When CaMg14Al (space group Amm2, #38) is calculated with r2SCAN, the mean Bader effective charge Q_B of Ca is 1.16 e, the mean Bader effective charge Q_B of Mg is 0.14 e and the mean Bader effective charge Q_B of Al is -2.78 e.
We ran r2SCAN on HfRu2IrB (space group P4/mmm, #123) and found that its mean Bader effective charge Q_B of Hf is 1.88 e, its mean Bader effective charge Q_B of Ru is -0.40 e, its mean Bader effective charge Q_B of Ir is -0.97 e and its mean Bader effective charge Q_B of B is -0.12 e.
We ran r2SCAN on La6AgAl2 (space group Immm, #71) and found that its mean Bader effective charge Q_B of La is 0.73 e, its mean Bader effective charge Q_B of Ag is -1.70 e and its mean Bader effective charge Q_B of Al is -1.35 e.
We ran r²SCAN+U on SrGaMoO5 (space group C2/c, #15) and found that its mean Bader effective charge Q_B of Sr is 1.66 e, its mean Bader effective charge Q_B of Ga is 1.93 e, its mean Bader effective charge Q_B of Mo is 2.72 e and its mean Bader effective charge Q_B of O is -1.26 e.
We ran r2SCAN on Li2Mg3H8 (space group Cmce) and found that its mean Bader effective charge Q_B of Li is 0.89 e, its mean Bader effective charge Q_B of Mg is 1.67 e and its mean Bader effective charge Q_B of H is -0.85 e.
We ran r2SCAN on La9InGe3S21 (space group R3, #146) and found that its mean Bader effective charge Q_B of La is 1.96 e, its mean Bader effective charge Q_B of In is 1.37 e, its mean Bader effective charge Q_B of Ge is 1.44 e and its mean Bader effective charge Q_B of S is -1.11 e.
We ran r²SCAN+U on LiNiInF6 (space group P42nm, #102) and found that its mean Bader effective charge Q_B of Li is 0.92 e, its mean Bader effective charge Q_B of Ni is 1.51 e, its mean Bader effective charge Q_B of In is 2.21 e and its mean Bader effective charge Q_B of F is -0.77 e.
When Rb2IF (space group P4/nmm, #129) is calculated with r²SCAN+rVV10, the mean Bader effective charge Q_B of Rb is 0.85 e, the mean Bader effective charge Q_B of I is -0.81 e and the mean Bader effective charge Q_B of F is -0.88 e.
We ran r²SCAN+rVV10 on Ba2Zn2SnAs4 (space group C2/m) and found that its mean Bader effective charge Q_B of Ba is 1.31 e, its mean Bader effective charge Q_B of Zn is 0.45 e, its mean Bader effective charge Q_B of Sn is 0.64 e and its mean Bader effective charge Q_B of As is -1.04 e.
We ran r2SCAN on BaPd2Ga2Al (space group Cmcm, #63) and found that its mean Bader effective charge Q_B of Ba is 1.17 e, its mean Bader effective charge Q_B of Pd is -1.18 e, its mean Bader effective charge Q_B of Ga is -0.11 e and its mean Bader effective charge Q_B of Al is 1.42 e.
We ran r2SCAN on SrMnGa2Ge (space group P4/mmm, #123) and found that its mean Bader effective charge Q_B of Sr is 1.34 e, its mean Bader effective charge Q_B of Mn is 0.07 e, its mean Bader effective charge Q_B of Ga is -0.32 e and its mean Bader effective charge Q_B of Ge is -0.77 e.
When SrPdCuAs2 (space group P4/nmm) is calculated with r2SCAN, the mean Bader effective charge Q_B of Sr is 1.43 e, the mean Bader effective charge Q_B of Pd is -0.46 e, the mean Bader effective charge Q_B of Cu is 0.10 e and the mean Bader effective charge Q_B of As is -0.54 e.
When CuZn2Ga6 (space group R3, #146) is calculated with r2SCAN, the mean Bader effective charge Q_B of Cu is -0.30 e, the mean Bader effective charge Q_B of Zn is 0.01 e and the mean Bader effective charge Q_B of Ga is 0.05 e.
When BaPdAgSn2 (space group P4/nmm, #129) is calculated with r2SCAN, the mean Bader effective charge Q_B of Ba is 1.27 e, the mean Bader effective charge Q_B of Pd is -0.90 e, the mean Bader effective charge Q_B of Ag is -0.43 e and the mean Bader effective charge Q_B of Sn is 0.03 e.
We ran r2SCAN on VWMo2 (space group Fm-3m) and found that its mean Bader effective charge Q_B of V is 0.81 e, its mean Bader effective charge Q_B of W is -0.35 e and its mean Bader effective charge Q_B of Mo is -0.23 e.
When Ca2RuF8 (space group C2/m) is calculated with r2SCAN, the mean Bader effective charge Q_B of Ca is 1.71 e, the mean Bader effective charge Q_B of Ru is 2.23 e and the mean Bader effective charge Q_B of F is -0.71 e.
We ran r²SCAN+rVV10 on Y4GeTe3 (space group Cmmm, #65) and found that its mean Bader effective charge Q_B of Y is 1.69 e, its mean Bader effective charge Q_B of Ge is -2.23 e and its mean Bader effective charge Q_B of Te is -1.50 e.
We ran r2SCAN on kieserite-type MgSeO4·H2O and found that its mean Bader effective charge Q_B of Mg is 1.78 e, its mean Bader effective charge Q_B of H is 0.65 e, its mean Bader effective charge Q_B of Se is 3.04 e and its mean Bader effective charge Q_B of O is -1.22 e.
We ran r2SCAN on Ca2AgIrO6 (space group P1, #1) and found that its mean Bader effective charge Q_B of Ag is 0.98 e, its mean Bader effective charge Q_B of Ca is 1.61 e, its mean Bader effective charge Q_B of Ir is 2.26 e and its mean Bader effective charge Q_B of O is -1.08 e.
When Sc2RhIn8 (space group P4/mmm, #123) is calculated with r2SCAN, the mean Bader effective charge Q_B of Sc is 1.39 e, the mean Bader effective charge Q_B of Rh is -0.98 e and the mean Bader effective charge Q_B of In is -0.22 e.
We ran r2SCAN on TlCuSc2S4 (space group Cmcm) and found that its mean Bader effective charge Q_B of Tl is 0.65 e, its mean Bader effective charge Q_B of Cu is 0.48 e, its mean Bader effective charge Q_B of Sc is 1.87 e and its mean Bader effective charge Q_B of S is -1.22 e.
When RbNiFeF6 (space group P312, #149) is calculated with r²SCAN+U, the mean Bader effective charge Q_B of Rb is 0.94 e, the mean Bader effective charge Q_B of Ni is 1.49 e, the mean Bader effective charge Q_B of Fe is 2.13 e and the mean Bader effective charge Q_B of F is -0.76 e.
We ran r2SCAN on Sr2Zn (space group Pnma, #62) and found that its mean Bader effective charge Q_B of Sr is 1.11 e and its mean Bader effective charge Q_B of Zn is -2.22 e.
We ran r2SCAN on Ba2ScAsO6 (space group Fm-3m, #225) and found that its mean Bader effective charge Q_B of Ba is 1.57 e, its mean Bader effective charge Q_B of Sc is 2.09 e, its mean Bader effective charge Q_B of As is 2.80 e and its mean Bader effective charge Q_B of O is -1.34 e.
We ran r²SCAN+rVV10 on Cs2NaCuCl6 (space group Fm-3m, #225) and found that its mean Bader effective charge Q_B of Cs is 0.87 e, its mean Bader effective charge Q_B of Na is 0.88 e, its mean Bader effective charge Q_B of Cu is 1.18 e and its mean Bader effective charge Q_B of Cl is -0.63 e.
We ran r2SCAN on ScCo2SiC (space group Cmcm, #63) and found that its mean Bader effective charge Q_B of Sc is 1.73 e, its mean Bader effective charge Q_B of Co is -0.30 e, its mean Bader effective charge Q_B of Si is 0.15 e and its mean Bader effective charge Q_B of C is -1.28 e.
We ran r2SCAN on Gd6WO12 (space group R-3, #148) and found that its mean Bader effective charge Q_B of Gd is 2.15 e, its mean Bader effective charge Q_B of W is 3.16 e and its mean Bader effective charge Q_B of O is -1.34 e.
We ran r2SCAN on Hf2CS (space group R3m) and found that its mean Bader effective charge Q_B of Hf is 1.81 e, its mean Bader effective charge Q_B of C is -2.23 e and its mean Bader effective charge Q_B of S is -1.39 e.
We ran r²SCAN+U on BiCuTeO6 (space group P2/c) and found that its mean Bader effective charge Q_B of Bi is 2.33 e, its mean Bader effective charge Q_B of Cu is 1.26 e, its mean Bader effective charge Q_B of Te is 3.37 e and its mean Bader effective charge Q_B of O is -1.16 e.
We ran r²SCAN+U on EuNpO4 (space group C2/c, #15) and found that its mean Bader effective charge Q_B of Eu is 2.11 e, its mean Bader effective charge Q_B of Np is 2.71 e and its mean Bader effective charge Q_B of O is -1.21 e.
We ran r2SCAN on LaRh2SbAs (space group P4/nmm, #129) and found that its mean Bader effective charge Q_B of La is 1.60 e, its mean Bader effective charge Q_B of Rh is -0.62 e, its mean Bader effective charge Q_B of Sb is -0.04 e and its mean Bader effective charge Q_B of As is -0.31 e.
When Sc2V2C3 (space group C2/m, #12) is calculated with r2SCAN, the mean Bader effective charge Q_B of Sc is 1.65 e, the mean Bader effective charge Q_B of V is 1.20 e and the mean Bader effective charge Q_B of C is -1.90 e.